Simulation summary

1. a-GaMgOx (Ga:Mg = 95:5): r2SCAN+rVV10 (remark: a learned potential made the glass) gravimetric density 5.139 g/cm^3, modulus of elasticity in tension 114 GPa, average cation coordination number 4.60, average distance between bonded atoms 1.902 angstrom, ΔE_f -2.04 eV/atom
2. amorphous antimony-tellurium (25 at.% Sb and 75 at.% Te): r2SCAN+rVV10 (remark: a learned potential made the glass) gravimetric density 5.909 g/cm^3, modulus of elasticity in tension 20.9 GPa, average coordination number 2.57, average distance between bonded atoms 2.900 angstrom, ΔE_f 0.0411 eV/atom
3. amorphous La44Al33Zr16Hf7 oxide: r2SCAN+rVV10 (remark: a learned potential made the glass) gravimetric density 5.574 g/cm^3, modulus of elasticity in tension 100 GPa, average cation coordination number 5.97, average distance between bonded atoms 2.250 angstrom, ΔE_f -3.59 eV/atom
4. amorphous La37Sc24Ti23Zr16 oxide: r2SCAN+rVV10 (remark: a learned potential made the glass) gravimetric density 5.190 g/cm^3, modulus of elasticity in tension 117 GPa, average cation coordination number 6.39, average distance between bonded atoms 2.244 angstrom, ΔE_f -3.69 eV/atom
5. a-Al₀.₅₇Ti₀.₃₇Ta₀.₀₆Ox: r2SCAN+rVV10 (remark: a learned potential made the glass) gravimetric density 3.923 g/cm^3, modulus of elasticity in tension 136 GPa, average cation coordination number 5.03, average distance between bonded atoms 1.876 angstrom, ΔE_f -3.23 eV/atom
6. amorphous Sb9As7Se84: r2SCAN+rVV10 (remark: a learned potential made the glass) gravimetric density 4.449 g/cm^3, modulus of elasticity in tension 12.3 GPa, average distance between bonded atoms 2.446 angstrom, ΔE_f 0.0159 eV/atom
7. a-Hf₀.₃Ta₀.₂₉Al₀.₂₅Sc₀.₁₆Ox: r2SCAN+rVV10 (remark: a learned potential made the glass) gravimetric density 6.998 g/cm^3, modulus of elasticity in tension 133 GPa, average cation coordination number 5.75, average distance between bonded atoms 2.014 angstrom, ΔE_f -3.39 eV/atom
8. a-Al₀.₄₉Zr₀.₂₄Sr₀.₂₁Hf₀.₀₆Ox: r2SCAN+rVV10 (remark: a learned potential made the glass) gravimetric density 4.466 g/cm^3, modulus of elasticity in tension 114 GPa, average cation coordination number 5.57, average distance between bonded atoms 2.141 angstrom, ΔE_f -3.40 eV/atom
9. a-As–Sb–Te–S (27 at.% As, 6 at.% Sb, 50.9 at.% Te and 16.1 at.% S): a learned potential specific mass 5.112 g/cm^3, number density of atoms 31.52 atoms/nm³, average coordination number 2.532
10. a-Hf₀.₅₄Al₀.₂₁Nb₀.₁₆Si₀.₀₉Ox: r2SCAN+rVV10 (remark: a learned potential made the glass) gravimetric density 6.940 g/cm^3, modulus of elasticity in tension 134 GPa, average cation coordination number 5.75, average distance between bonded atoms 2.005 angstrom, ΔE_f -3.40 eV/atom
11. a-Ge–Sb–Se (7 at.% Ge, 55 at.% Sb and 38 at.% Se): r2SCAN+rVV10 (remark: a learned potential made the glass) gravimetric density 5.518 g/cm^3, modulus of elasticity in tension 24.7 GPa, average coordination number 2.78, average distance between bonded atoms 2.718 angstrom, ΔE_f -0.0492 eV/atom
12. a-Sn–Ge–Si–Te (13 at.% Sn, 20 at.% Ge, 25 at.% Si and 42 at.% Te): r2SCAN+rVV10 (remark: a learned potential made the glass) gravimetric density 5.000 g/cm^3, modulus of elasticity in tension 33.5 GPa, average coordination number 3.18, average distance between bonded atoms 2.653 angstrom, ΔE_f 0.0261 eV/atom